Ga3AlPAs3 (space group P3m1, No. 156)
functional: r²SCAN+SOC
volume: 22.1 Å³ per atom